Simulation summary

Task: estimate the ωB97M-V//ωB97X-D3(BJ) result for gaseous PtCl(cod) (name: chloro(1,5-cyclooctadiene)platinum) (remark: not checked against measurements).
Answer: adiabatic IP 6.76 eV